{"formula": "Br8Fe2K3", "sg": "P-1, triclinic", "xc": "r2SCAN+U+rVV10", "mean atomic volume [A^3/atom]": 33.0}
{"formula": "Br4PdRb2", "sg": "P4/mmm, tetragonal", "xc": "r2SCAN+rVV10", "electron band mass [m_e]": 0.90}
{"formula": "Co3IrP4Y2", "sg": "P-4m2, tetragonal", "xc": "r²SCAN", "Bader volume averaged over Y sites [Å3]": 13.5, "Bader volume averaged over Co sites [Å3]": 11.5, "Bader volume averaged over Ir sites [Å3]": 18.7, "Bader volume averaged over P sites [Å3]": 15.4}
{"formula": "O7Pu2Ti2", "sg": "C2/m, monoclinic", "xc": "r²SCAN", "calculated energy band gap [eV]": 0.82}